Calculated properties

Within r2SCAN meta-GGA, monoclinic Ti₄HfRuC₂N₄ (space group C2) is found to have an energy of mixing from Ti2HfCN2 and Ti2RuCN2 in the Imm2 structure of 49.09 meV/atom.